First-principles data

monoclinic SeS2 (C2, No. 5), 33% unlike-species pairs, C2 ordering | PET-OMAD-S+D3(BJ) (machine-learned potential) (remark: doubtful: it relaxed to a cell whose proportions differ from the given one's by over 8%) | energy relative to the C2 ordering with 67% unlike pairs: -11.70 meV per atom
AsNbSe4, 2D sheet, lattice fixed to that of AsNbS4 | DFT-PBE (remark: doubtful) | work function Φ: 5.2 eV